First-principles data

Compound, Symmetry, Case, Method, Remark, Result
a-HfO2 with a surface OH coverage of 6.7 per nm², -, "reaction [C6H6N]* + MoCl5 → Cl* + [C6H6N]MoCl4 at a full inhibitor layer of aniline (bound by aniline + OH* → C6H6N* + H2O; 4.2 per nm²), A = 1.19 nm² per cell", rev-vdW-DF2//r2SCAN+rVV10, "not checked against measurements; from a constrained structure, not a true saddle; one patch of a glass that a learned potential made", "transition-state level, with the zero of energy at the separated reactants 0.53 eV"
YAl3, P63/mmc, Y_i, r²SCAN, a host atom left its site as it relaxed, defect relaxation volume (288-site supercell) 39.3 Å3; separation between the defect atom and its nearest Al neighbour 2.63 Å; Bader charge on the Y point-defect atom 0.84 e
clean (10-10) surface of AlN, -, "etch step *NH2 + *NH → *N + NH3(g) (NH3 forming from NH2 and a neighbouring NH; once the site has reacted with 3 HCl), surface area of 0.93 nm² per cell", transition-state theory on HSE06-D3(BJ)//r2SCAN+rVV10, not checked against measurements; the initial surface may have a lower form; the products lie above the transition state, lg(k/s⁻¹) for passage over the barrier at 25 °C -39.5; lg(k/s⁻¹) for passage over the barrier at 250 °C -16.6; lg(k/s⁻¹) for passage over the barrier at 600 °C -4.4
Er-doped wurtzite AlN with Er on 8.33% of cation sites, -, "unstressed, one Al44Er4N48 SQS, +P to −P along the lowest unconstrained path located, 48 f.u. switched", r²SCAN, not checked against measurements, activation barrier for ferroelectric switching 71.5 meV per formula unit
amorphous In-Ga oxide (In:Ga = 1:2), -, "Ga atom (bonded to 5 O; to 6 O without the defect; 2.42 Å from the defect) at an O vacancy holding one H (charge +1; as H on metal; the missing O was bonded to 1 In and 3 Ga; nearest metals Ga at 2.1 Å, Ga at 2.1 Å, In at 2.2 Å, Ga at 2.4 Å and Ga at 3.2 Å)", LAK on r2SCAN geometries, such values missed their lab check; a learned potential made the glass, ⁷¹Ga C_Q -19.7 MHz
the reaction SiCl2I2* → SiCl2I* + I* on Si-terminated NiSi2(111), -, -, RPBE//rev-vdW-DF2, not checked against measurements, reaction energy with each species adsorbed separately -1.07 eV
the gas-phase dissociative electron attachment e⁻ + RuH2F2 → RuHF2⁻ + H, -, -, PBE0-D3(BJ)//ωB97X-D3(BJ), not checked against measurements, reaction threshold energy from thermochemistry at 0 K 0.47 eV
the gas-phase dissociative electron attachment e⁻ + SiMe(NEt2) → Si(NEt2)⁻ + CH3, -, -, ωB97M-V//ωB97X-D3(BJ), not checked against measurements; a ground state's spin is unsure, reaction threshold energy from thermochemistry at 0 K 3.09 eV
surface reaction between Al(CH3)2* and MoCl4* giving Al(CH3)2Cl* and MoCl3* on molybdenum (110), -, -, rev-vdW-DF2, this method puts whole depositions too far uphill, reaction energy with each species adsorbed separately 0.66 eV
beta-gallium oxide, -, "Si_Ga–N_O, q = 0, sites: O (4 Ga at 1.87–2.07 Å) and Ga (4 O at 1.84–1.87 Å)", r²SCAN, -, "Q_Ga (Bader, single atom at r = 3.1 Å from the defect centre) 1.92 e; average Bader charge of 2 O atoms 3.4 Å from the defect center -1.31 e; Q_O (Bader, single atom at r = 3.5 Å from the defect centre) -1.30 e"
silver, Fm-3m, "free-standing (111) nanofilm (thickness 2.37 nm), thickness 10 ML, temperature 300 K, current direction [1-21]", PBEsol + non-self-consistent spin-orbit coupling on rescaled r2SCAN geometries, not checked against measurements, ballistic-limit G/W 25.9 G₀/nm; specific ballistic conductance G_b/A 0.856 ×10¹⁵ S/m²; ballistic conductance per area normalized to the bulk value 0.967; fraction of bulk conductivity at the same constant scattering time 0.944
monoclinic zirconia, P21/c, "Re_Zr, overall spin moment 0 μB when the defect charge is -3, 1 μB when it is -4, metastable arrangement when it is -3", HISS, "one charge is never the lowest (negative U); a lower electronic state was found; such barriers missed their lab check, and real ones can be far lower", "classical thermal barrier for electron capture from the 1D configuration-coordinate model, starting charge state -3 0.02 eV; Marcus barrier for electron capture in charge state -3 0.02 eV"
gas-phase dissociative ionization e⁻ + SnMe3(Me-amd) → SnMe2(Me-amd)⁺ + CH3 + 2 e⁻, -, "Me-amd: N,N'-dimethylacetamidinato", B2GP-PLYP-D3(BJ)//ωB97X-D3(BJ), not checked against measurements, reaction threshold energy from thermochemistry at 0 K 7.56 eV
amorphous TiO2, -, "reaction Ti-O + H2 → Ti-H + H-O of one molecule with one Ti-O bond, mean over 3 typical bonds", r2SCAN+rVV10, "barely checked against measurements; a learned potential made the glass; probably about 0.2 eV too low, to judge by coupled cluster on molecules; the search is unsure in glasses with a metal; reducing the cations instead may be far more favourable; at some sites the attacked bond doesn't fully break; at some sites it includes a lasting rearrangement of the glass", reaction barrier measured from the free molecule and the empty glass 2.08 eV
MoO2(NH)Cl(ad) → MoO2(HCl)N(ad) step on the Mo/N termination of β-Mo2N(001), -, -, harmonic transition-state theory on RPBE//rev-vdW-DF2, the program warned about an electronic state, "200 °C forward rate constant, log10(k/s⁻¹) -6.3; 300 °C forward rate constant, log10(k/s⁻¹) -2.7; 400 °C forward rate constant, log10(k/s⁻¹) -0.2"
OH-terminated amorphous Ta2O5 (4.7 OH/nm²), -, "reaction O-H* + Ta(NMe2)5 → O-Ta(NMe2)4* + HNMe2 (first ligand exchange), A = 1.27 nm² per surface cell", HSE06-D3(BJ)//r2SCAN+rVV10, not checked against measurements; one patch of a glass that a learned potential made, "adsorption energy before reaction (negative if bound) -1.50 eV; E_rxn (separated products vs. separated reactants) -1.98 eV; energy of the separated products relative to the separated reactants, at the best site found -2.16 eV; energy of reaction from isolated reactants to adsorbed products, before any product desorbs -2.84 eV; desorption energy of the gas-phase product 0.86 eV"
the aqueous cleavage of the Ge-O bond of GeCl(OH)2-OGeH3 (a cluster model of GeO2) by H3PO4, -, "3 further explicit waters, etchant at 1 mol/L, associative path", PBE0-D3(BJ)/SMD//B3LYP-D4, "this method missed its lab check; rough, as its top isn't a saddle", Gibbs energy of activation at 25 °C taken as the largest increase from the reactants or any preceding minimum 30.5 kJ/mol; log10 of the pseudo-first-order Eyring rate constant per bond in s⁻¹ at 25 °C and 1 mol/L etchant 7.5
a-InGaZnO4 (cooling rate 3 K/ps), -, "O atom (of a hydroxyl; neighbours Zn at 2.13 Å (which has 4 O), In at 2.20 Å (6 O), In at 2.20 Å (5 O); H at 0.980 Å; 0.98 Å from the defect) at an O vacancy holding two H (charge +2; as one H on metal and a hydroxyl; the missing O was bonded to 2 In and 1 Ga; nearest metals Ga at 1.9 Å, In at 2.0 Å, In at 2.3 Å, Ga at 3.3 Å and Zn at 3.6 Å)", r2SCAN ΔSCF, "a learned potential made the glass; without the cell's charged background, about 0.2 eV higher per unit of positive charge", ΔE_B(O 1s) with respect to the pristine-film O average 1.94 eV
organosilicate glass (SiCOH) with CH2 as a quarter of its bridges (modelled as Si32C16O48H32), -, "reaction Si-O + HCl → Si-Cl + H-O of one molecule with one Si-O bond, at one 1.63 Å bond picked as typical, with the attacked Si bonded to 3 O and 1 C, and the leaving O to 2 Si at an angle of 140° to the bond", r2SCAN+rVV10, the glass is a bond-switching model, zero-point vibrational energy correction for the pre-reactive complex with respect to the separated molecule and glass 0.05 eV
one Ar atom on free-standing monolayer h-BN with a triangular nine-atom hole (six B and three N) whose 9 rim atoms each carry one H, -, transition-state structure for through-plane transport, r2SCAN+rVV10, within the noise, harmonic wavenumber ν̃ of the 2nd highest guest mode (rigid membrane) 94 1/cm; real wavenumber along the path with the sheet held still 44 cm-1
an isolated pair of neutral Li and Ag atoms, -, "lowest electronic state found, relative to the separate atoms", scalar-relativistic r2SCAN, not checked against measurements, interaction potential at an internuclear distance of 0.35 Å 832.9 eV; interaction potential at an internuclear distance of 0.4 Å 584.2 eV; interaction potential at an internuclear distance of 0.45 Å 420.3 eV; interaction potential at an internuclear distance of 0.5 Å 310.0 eV; interaction potential at an internuclear distance of 0.6 Å 179.9 eV; interaction potential at an internuclear distance of 0.7 Å 110.3 eV
isolated Mg⁰–As⁰ atom pair, -, "lowest state identified, atoms colliding head-on, vs. initial relative kinetic energy", scalar-relativistic CCSD(T), not checked against measurements, distance of closest approach at 1 eV 1.990 Å; distance of closest approach at 3 eV 1.807 Å; distance of closest approach at 10 eV 1.530 Å; distance of closest approach at 30 eV 1.207 Å; distance of closest approach at 100 eV 0.903 Å; distance of closest approach at 300 eV 0.685 Å
WN, Pm-3m, interstitial Si, RPBE on r2SCAN geometries, not checked against measurements, Si defect formation energy (reference: elemental bulk Si) -0.22 eV
a-InGaZnO (In:Ga:Zn = 1:3:2), -, "Zn atom (bonded to 4 O at 1.91 to 2.06 Å), melt-quench model no. 5, without defects", LAK on r2SCAN geometries, "such values missed their lab check; a learned potential made the glass; the sign means little, as η is near 1", electric quadrupole interaction constant C_Q(⁶⁷Zn) -13.0 MHz
tetragonal (P42/nmc) HfO2 with Al on 6.25% of the cation sites and Ta on 6.25% of the cation sites, -, "clamped to the polar phase's (001) plane at -2% biaxial strain, in its own lowest orientation, one quasi-random Hf28Al2Ta2O64 cell", GGA-PBEsol, "not checked against measurements; the tetragonal cell is distorted, and is tetragonal only on average", direction-averaged optical permittivity 5.05
"HF-dosed SiO2 (101) surface (α-cristobalite, initially 4.9 ≡Si-OH per nm², all single silanols) after adsorption of 2.5 HF per nm²", -, surface area of 1.63 nm² per cell, r2SCAN+rVV10, -, "mean QTAIM (Bader) atomic charge in the starting surface, surface Si subsequently bonded to 1 added F 3.35 e; final-state mean Bader charge of surface silicon bonded to 1 added F 3.37 e; pre-modification average Si–O back-bond distance (bonds that remain unbroken) at surface Si sites that bind 1 added F 1.619 Å; avg. Si-O back bond length, modified surface, intact bonds, surface Si with 1 added F 1.606 Å"
the aqueous oxidation of the Si-Si bond of SiH2(OH)-SiH2CH3 (a cluster model of carbon-doped silicon) by peracetic acid, -, "3 further explicit waters, etchant at 1 mol/L, multistep oxidation", r2SCAN-D4/SMD//B3LYP-D4, this method missed its lab check; the change with temperature is unreliable, log10 of the pseudo-first-order Eyring rate constant per bond in s⁻¹ at 80 °C and 1 mol/L etchant 2.2
silicon, -, "Hf_i, charge 0, spin 1, about C3v symmetry, nucleus: Hf with 10 Si at 2.47 to 2.82 Å, part of the defect and with the most spin", HSE, "hardly checked against measurements for such a metal; the ground state is unsure; sensitive to the k-mesh; rough, as it's sensitive to the k-mesh; the orbital term is left out, and may be large; the isotropic part lacks core polarization", principal component of A(¹⁷⁷Hf) with the smallest absolute value -1.74 MHz; intermediate-magnitude principal value of the ¹⁷⁷Hf hyperfine tensor -1.74 MHz; ¹⁷⁷Hf principal hyperfine coupling constant (largest in magnitude) -7.49 MHz
gas-phase reaction CF2CCHC(CF2)OH → CF2CCHC(CF2)O + H, -, -, RPBE//PBE0-D3(BJ), -, "heat of reaction, ΔH, at 298 K 305.8 kJ/mol"
Mo(NMe2)4 adsorbed on β-Si3N4(0001) with 6.0 F and 6.0 NH per nm², -, "coverage 0.67 per nm², intact", r2SCAN+rVV10, -, closest nonbonded H···H contact between adsorbate and surface 2.16 Å
a-Al2O3 with a surface OH coverage of 7.2 per nm², -, "reaction O-H* + MoCl5 → O-MoCl4* + HCl at a full inhibitor layer of CF3C2H4SH (bound by CF3C2H4SH + OH* → C3H4SF3* + H2O; 2.7 per nm²), A = 1.11 nm² per cell", r2SCAN+rVV10, an unconfirmed saddle; one patch of a glass that a learned potential made; other bonds change too; the slab has a lower form, H–Cl distance between the reacting atoms in the transition state 1.47 Å; Mo–O distance between the reacting atoms in the transition state 1.91 Å; O–H distance between the reacting atoms in the transition state 1.32 Å; Mo–Cl distance between the reacting atoms in the transition state 2.92 Å
N on O's site in amorphous In-Ga-Zn oxide (In:Ga:Zn = 1:1:2), -, "at an O site originally bonded to Ga at 1.88 Å, Zn at 2.02 Å, Zn at 2.07 Å, Zn at 2.08 Å", r²SCAN, "a learned potential made the glass; not checked against measurements, and a related check on crystals missed; the RPA puts such levels lower in energy; one site in one model; may include the glass's own relaxation; includes a lasting rearrangement of the glass", (+/-) charge transition level below the CBM 1.36 eV